First-principles data

rhombohedral Fe5Co4Ge (11-20) (R-3m)
functional: DFT (r2SCAN)
E_surf: 2.44 J m⁻²

orthorhombic MoNiSi (013) (Pnma), without spin polarization
functional: DFT (r2SCAN)
E_surf: 2.54 J m⁻²

rhombohedral WRu5Si4 (11-20) (R-3m)
functional: DFT (r2SCAN)
remark: perhaps lowered by a distortion
E_surf: 1.51 J m⁻²

monoclinic YSb3Te6 (10-1) (P2_1/m)
functional: DFT (r2SCAN)
E_surf: 0.11 J m⁻²